Computed values

adsorbate-free (111) surface of CoSi2 with Si/Co/Si as its top three atomic layers, C atom (in CH3Al; bonded to 3 H and Al) of reacted AlHMe2 (split into CH3Al (on Co and Si), H (on Co and Si) and CH3 (on Si)), adsorbate coverage of 0.91 per nm² by r²SCAN ΔSCF on r²SCAN+rVV10 geometries (remark: its lab check passed, but had no case like this; other products may be lower) -> core-level C 1s binding energy (from the Fermi level, calibrated to one measured line) 283.03 eV
rearranged configuration of a-Al2O3 with surface OH after HCl adsorption at 0.9 molecules/nm², surface area of 1.11 nm² per cell by r²SCAN+rVV10 (remark: a rebuilt layer, which a real surface needn't reach; one patch of a glass that a learned potential made) -> number of broken back bonds in the cell 1
β-Si3N4(0001) with 6.0 NH2 and 6.0 NH per nm², gain peak (mostly the scissor of NH2 bonded to Si) in the infrared difference spectrum (after less before, reacting groups only, field normal to the surface, 20 cm-1 line width) of the step N-H* + MoCl5 → N-MoCl4* + HCl, 1.5 nm² cell by r²SCAN+rVV10 (remark: not checked against measurements; the product may have lower forms) -> infrared intensity gained (per cell, as that of one line of the same height) 94 km/mol
orthorhombic V3B4 [Immm], relaxed using the r2SCAN functional, a the shortest axis and c the longest by PBEsol + Boltzmann transport with a constant mean free path (remark: not checked against measurements) -> transverse orbital magnetoresistance Δρ/ρ (averaged over three axes, with field times mean free path at 100 T nm) 1.2 %, transverse orbital magnetoresistance Δρ/ρ (averaged over three axes, with field times mean free path at 1000 T nm) 33 %, longitudinal orbital magnetoresistance Δρ/ρ (averaged over three axes, with field times mean free path at 100 T nm) 0.67 %, longitudinal orbital magnetoresistance Δρ/ρ (averaged over three axes, with field times mean free path at 1000 T nm) 17 %
isolated Si⁰–Si⁰ atom pair, zero of energy at infinitely separated atoms, lowest electronic state obtained by scalar-relativistic Hartree-Fock (remark: not checked against measurements) -> interaction energy (0.9 Å apart) 78.87 eV, interaction energy (1 Å apart) 54.04 eV, interaction energy (1.1 Å apart) 37.58 eV, interaction energy (1.2 Å apart) 26.02 eV, interaction energy (1.3 Å apart) 17.60 eV, interaction energy (1.4 Å apart) 11.47 eV
(Sc, Ta) co-doped CaTiO3 perovskite (1 Sc and 1 Ta on Ti sites per 8 f.u.), stress-free P1 cell, most stable ordering found, pseudocubic frame with a ≤ b ≤ c by r²SCAN+rVV10 (remark: not checked against measurements) -> lattice constant a 3.831 Å, lattice constant b 3.844 Å, lattice constant c 3.851 Å, volume per formula unit 56.69 Å³, mean bond angle at the anions that join octahedra 152.5 degrees, largest deviation of a cell angle from 90° 1.2 degrees
4-layer stack of H-MoTe2 in AbA BcB CaC BcB stacking, sites labeled bottom to top, uppercase for anions and lowercase for cations by r²SCAN+rVV10 (remark: not checked against measurements) -> interlayer binding energy (per interface) 21.58 meV/Å², electrostatic potential step (vacuum above minus below) -53.0 mV, out-of-plane 2D polarization (positive upward) -0.469 pC/m
SiHMe3 adsorbed on bare Pt(111), coverage 0.94 per nm², reacted: split into SiC3H9 (on Pt) and H (on Pt), 1 Si-H bond opened by r²SCAN+rVV10 (remark: this method missed its lab check; other products may be lower) -> reactive adsorption energy from the gas (negative if exothermic) -2.29 eV
dissociative electron attachment to gas-phase In(O)H yielding InH⁻ + O by ωB97M-V//ωB97X-D3(BJ) (remark: not checked against measurements) -> thermochemical threshold energy at 0 K 2.98 eV
cyclo[CH(O)CH2CHCHCHCH2CH2CH]* → cyclo[CH(O)CH2CHCHCHCHCH2CH]* + H* on Cu(111) by RPBE//rev-vdW-DF2 -> activation barrier from the adsorbed reactant 0.79 eV
interstitial O in amorphous In-Zn oxide (In:Zn = 2:1), at a site where it rests at charge 0 as a peroxide ion, with O bonded to In at 2.17 Å, In at 2.18 Å, and O bonded to In at 2.14 Å, In at 2.26 Å by HISS (remark: a learned potential made the glass; not checked against measurements, and a related check on crystals missed; a single hole may be bound too weakly; one site in one model) -> effective correlation energy U -1.11 eV
gas-phase ion-pair formation e⁻ + InMe2(OiPr) → InMe2⁺ + OiPr⁻ + e⁻ by r²SCAN-D4//ωB97X-D3(BJ) (remark: not checked against measurements) -> thermochemical threshold energy at 0 K 7.47 eV
complexation equilibrium [Ni(H2O)6]²⁺ + C2H3N4⁻ ⇌ [Ni(C2H4N4)(OH)(H2O)4]⁺ + H2O in water, ligand, in any protonation state: 3-amino-1,2,4-triazole by ωB97M-V/C-PCM//B3LYP-D4 with no outer waters (remark: the same calculation in ωB97M-V/SMD missed its lab check) -> log10 of the binding constant at 25 °C 13.6
3C-SiC, substitutional Ca impurity at the C site, charge state +3, 1 unpaired electron, off-center Ca, free-carrier scattering neglected, defect concentration 1×10²⁰ cm⁻³ by PBEsol (partly with r²SCAN force constants) + T-matrix and Boltzmann transport (remark: the same calculation in r2SCAN missed its lab check on dopants that give free carriers; the defect's scattering is probably a little low; leaves out scattering by the defect's spin or reorientation; may not be converged in the phonon mesh; from a small supercell, whose images affect the defect strongly) -> lattice thermal conductivity at 200 K 219 W/(m K), lattice thermal conductivity at 400 K 128 W/(m K), lattice thermal conductivity at 600 K 94.4 W/(m K)
gaseous Zr(MeCp)2, name: bis(methylcyclopentadienyl)zirconium by binary-encounter-Bethe (BEB) theory on Hartree-Fock orbitals with an ωB97M-V threshold (remark: not checked against measurements; Hartree-Fock's electronic state may differ from DFT's) -> total electron-impact ionization cross section at 8 eV 1.35 Å², total electron-impact ionization cross section at 10 eV 3.10 Å², total electron-impact ionization cross section at 12 eV 5.26 Å², total electron-impact ionization cross section at 15 eV 8.39 Å², total electron-impact ionization cross section at 20 eV 14.9 Å², total electron-impact ionization cross section at 30 eV 24.2 Å²
a shorted capacitor of wurtzite AlN (0001) between Ti-ended TiN(111) electrodes, 16 cation planes thick, rock-salt TiN strained to fit the film, abrupt single-domain model by TASK on r²SCAN+rVV10 geometries (remark: the same calculation in r2SCAN+rVV10 missed its lab check; sensitive to spin; includes any change in the interface's bonding) -> change in the electron barrier on polarization switching (pointing away from the electrode minus toward it) -0.54 eV
polar tetragonal (P4mm) PbTiO3(001) slab between the (001) faces of two short-circuited platinum electrodes, 13 cation planes thick, ending in TiO2, fcc Pt strained to fit the film, abrupt single-domain model, planes counted from the interface that the polarization points away from by r²SCAN+rVV10 (remark: not checked against measurements) -> out-of-plane polar cation-anion offset in cation plane 1 0.26 Å, out-of-plane polar cation-anion offset in cation plane 2 0.39 Å, out-of-plane polar cation-anion offset in cation plane 3 0.31 Å, out-of-plane polar cation-anion offset in cation plane 4 0.41 Å, out-of-plane polar cation-anion offset in cation plane 5 0.31 Å, out-of-plane polar cation-anion offset in cation plane 6 0.41 Å
a-SiO2 with 4.1 F/nm², reaction Si* + F* + HI(g) → SiI* + HF(g) at a top Si atom (originally bonded to 3 O and 1 F), surface area of 1.45 nm² per cell by RPBE//r²SCAN+rVV10 (remark: not checked against measurements; one patch of a glass that a learned potential made) -> reaction energy of the ligand's uptake 0.73 eV
cubic RuAl [Pm-3m], 1/2[1-11](110) slip, 3% compressive strain normal to the plane, including the work done against the constant normal stress by RPBE on r²SCAN geometries (remark: not checked against measurements) -> unstable stacking fault energy (also relaxed sideways) 1105 mJ/m²
gas-phase abstraction reaction of MoOF4 with SiH3 to give MoOF3 and SiH3F by ωB97X-D3(BJ) -> Mo-F distance (reacting bond in the first reactant) 1.84 Å, Mo-F Mayer bond order (reacting bond in the first reactant) 0.90, Hirshfeld charge on the Mo in the first reactant 1.13 e
reaction Ru(tmm)(CO)3* → Ru(tmm)(CO)2* + CO* on Ru(0001) precovered with 7.5 H per nm², 1.59 nm² cell, tmm: trimethylenemethane by harmonic transition-state theory on optB88-vdW//rev-vdW-DF2 (remark: the same calculation in rev-vdW-DF2 missed its lab check on clean surfaces' barriers; no saddle, as the path falls straight to the products; may be too fast, as any rise to the separated fragments isn't counted) -> log10 of the reaction probability per collision from the gas (300 °C, if the layer doesn't block it) 0.0
wurtzite AlN [P63mc], C on N's site next to interstitial H, in its lowest form at each charge by HSE (remark: not checked against measurements) -> transition level above the valence band top at a hydrostatic volume change of -1.5% (+1/0) 0.484 eV, transition level above the valence band top at a hydrostatic volume change of +1.5% (+1/0) 0.515 eV, transition level above the valence band top at -2% biaxial strain in the (001) plane (+1/0) 0.516 eV, transition level above the valence band top at +2% biaxial strain in the (001) plane (+1/0) 0.474 eV, transition level above the valence band top at -1% strain under uniaxial stress along [100] in the most favourable orientation (+1/0) 0.510 eV, transition level above the valence band top at +1% strain under uniaxial stress along [100] in the most favourable orientation (+1/0) 0.496 eV
gas-phase ion-pair formation e⁻ + Mo(iPrCp) → Mo⁺ + iPrCp⁻ + e⁻ by ωB97M-V//ωB97X-D3(BJ) (remark: not checked against measurements) -> thermochemical threshold energy at 0 K 7.49 eV
fluorinated (-111) facet of m-HfO2 carrying 18.3 F per nm², one impact of a neutral 50 eV Ar atom, incident along the normal, aimed at a point 0.1 Å from the middle of the widest gap between the top atoms, on a line that passes 1.73 Å from F 1.0 Å above the top and 1.85 Å from F 0.3 Å above the top, slab at 0 K, depths below the host's highest atom, negative above it by r²SCAN molecular dynamics (remark: one trajectory, not a mean) -> distance from the projectile to its nearest atom (at 0.8 fs) 3.41 Å, distance from the projectile to its nearest atom (at 5 fs) 2.87 Å, distance from the projectile to its nearest atom (at 9.2 fs) 2.39 Å, distance from the projectile to its nearest atom (at 13.4 fs) 2.03 Å, distance from the projectile to its nearest atom (at 17.8 fs) 1.83 Å, distance from the projectile to its nearest atom (at 23.1 fs) 1.43 Å
the gas-phase reaction Al(CH3)2F → Al(CH2)F + CH4 by r²SCAN-D4//PBE0-D3(BJ) (remark: the same calculation in ωB97M-V missed its lab check on main-group barriers) -> activation enthalpy at 298 K (one step) 319.0 kJ/mol
amorphous oxide with a metal composition of In:Ga:Zn = 1:1:2, Ga atom (bonded to 5 O; to 4 O without the defect; 2.57 Å from the defect) at interstitial H (charge -1; as a hydroxyl; nearest metals Zn at 2.4 Å, Ga at 2.6 Å, Ga at 2.7 Å, Zn at 3.0 Å and Ga at 3.0 Å) by HSE06 on r²SCAN geometries (remark: such values missed their lab check; a learned potential made the glass; metals trap two of the electrons, and in HSE06 such forms are almost never as stable as charge +1) -> quadrupole coupling C_Q of ⁷¹Ga 11.9 MHz
reaction SiH3OC(CH3)(CHC(CH3)(O))* → acac* + SiH3* on Sc/Si-terminated ScSi(010) (axes c < a < b), acac: acetylacetonate by rev-vdW-DF2 (remark: not checked against measurements; the program warned about an electronic state; a lower, chelated state may have been missed) -> reaction energy (each species adsorbed separately) -0.47 eV
Cl_O in low-density a-InGaZnO4 (5.24 g/cm³), O site originally coordinated by two Ga (1.81, 1.86 Å) and one Zn (2.00 Å), Fermi level at the CBM, referenced to ½Cl2 and ½O2 by HSE06 (relaxed in HSE06) (remark: a learned potential made the glass; not checked against measurements; one site in one model) -> formation energy (charge +1) 1.69 eV
amorphous indium-zinc oxide (5:1 In:Zn), O atom (neighbours In at 2.05 Å (which has 4 O), In at 2.06 Å (6 O), In at 2.07 Å (6 O); 2.53 Å from the defect) at interstitial H (charge -1; as H on metal; nearest metals Zn at 1.6 Å, In at 1.9 Å, In at 2.9 Å, Zn at 3.1 Å and In at 3.5 Å) by r²SCAN (remark: such values missed their lab check; a learned potential made the glass; usually not the lowest form at this charge) -> quadrupole coupling C_Q of ¹⁷O 5.65 MHz, field-gradient asymmetry η 0.06
polar orthorhombic (Pca21) Hf0.5Zr0.5O2 with Be on 3.12% of the cation sites and compensating vacancies on 1.56% of the O sites, stress-free, one quasi-random Zr16Hf15BeO63 cell by r²SCAN+rVV10 (remark: not checked against measurements) -> Hill bulk modulus 208 GPa, Hill shear modulus 105 GPa
pristine NiSi(010) in the Pnma setting with b as the smallest lattice parameter, F atom (bonded to Si of the surface) of reacted hexafluorobutadiene (split into C4F5 (on Ni and Si) and F (on Si)), adsorbate coverage of 0.89 per nm² by r²SCAN ΔSCF on r²SCAN+rVV10 geometries (remark: not checked against measurements; the thin slab distorts; the surface is metastable, as it has a lower form; other products may be lower) -> core-level F 1s binding-energy shift (relative to F bonded to C in gaseous C4F6, 1.35 Å from its heavy neighbour, after adding the adsorbate-free surface's work function) -4.02 eV, initial-state part of the F 1s shift (relative to F bonded to C in gaseous C4F6, 1.35 Å from its heavy neighbour, after adding the adsorbate-free surface's work function) -1.28 eV, final-state (screening) part of the F 1s shift (relative to F bonded to C in gaseous C4F6, 1.35 Å from its heavy neighbour, after adding the adsorbate-free surface's work function) -2.74 eV
gaseous AlBrI2⁻, doublet, anion of: bromodiiodoaluminium by ωB97X-D3(BJ) -> Al-Br distance 2.350 Å, Al-I distance (center to ligand) 2.571 Å, Br-Al-I angle 108 degrees, I-Al-I angle 107 degrees